Calculated properties

sapphire (Al2O3), C_Al–O_i pair, defect charge +2, electron spin 1/2, point symmetry ~C1 | DD-PBE0 on HSE06 geometries | net spin magnetization summed over all Al sites: -0.01 electrons | net spin magnetization summed over all C sites: 0.00 electrons | net spin magnetization summed over all O sites: 1.01 electrons
wurtzite AlN (space group P63mc), B on Al's site, charge +1, spin 1/2, about Cs symmetry | DFT-HSE06 | net spin magnetization summed over all Al sites: 0.01 electrons | net spin magnetization summed over all B sites: 0.00 electrons | net spin magnetization summed over all N sites: 0.99 electrons